First-principles data

When Ba6 Nb2 O18 Sn3 Zn1 (space group No. 139) is calculated with r²SCAN, the density is 6.79 g/cm³, the energy above competing phases is 13 meV/atom and the cohesive energy is 5.64 eV/atom.

We ran r²SCAN on Bi1 Te1 Th1 (space group No. 129) and found that its resistivity at 300 K of a square wire 8 nm wide in r2SCAN is 36.7 μΩ cm.